{"compound": "pristine monoclinic WO3(001)", "system": "etch step COF2(g) → COF (on 1 O) + F (on 1 W) (COF2 breaking its C-F bond), 1.08 nm² cell", "method": "RPBE//r2SCAN+rVV10", "remark": "not checked against measurements", "reaction energy (from the separated reactants to the product) [eV]": 0.47}
{"compound": "the reaction ZrCl4* + SiCl3* → ZrCl3* + SiCl4* on Si-terminated ZrSi2(021) (axes c < a < b)", "method": "r2SCAN+rVV10//rev-vdW-DF2", "remark": "this method puts whole depositions too far uphill", "reaction energy (each species adsorbed separately) [eV]": 0.97}